Simulation summary

Task: estimate the PBE+D3(BJ) result for AgBiSCl2 in Cmcm.
Answer: electron effective mass 0.36 m_e

Task: estimate the PET-OMAD-S (machine-learned potential) result for TiHfSi4 in F222.
Answer: bulk modulus 134 GPa